PW6B95-D3(BJ)//ωB97X-D3(BJ) predicts that gaseous W(GeH3O)(OH)Cl2 (remark: strong spin-orbit coupling is left out) has an E$_{S}$ − E$_{T}$ of 17.4 kJ mol⁻¹.